First-principles data

With PBEsol, we obtain for interstitial N in the coincidence interface of θ-CuAl2(001), terminated by Al, with WC-type TaN(0001), terminated by Ta (one solute per 1.08 nm² of interface, lattice-matched at 3:15 surface cells with a 15° twist, mismatch strain of 0.1% and -3.7% taken up by TaN) (remark: the same calculation in r2SCAN missed its lab check; an idealized interface, with no sites tried inside the TaN; the conductor would break within itself first; the fracture surfaces are metastable) a Δ(2γ_int) per solute atom in the Rice-Wang model, solute on the TaN fracture surface (negative = embrittling) of -0.94 eV.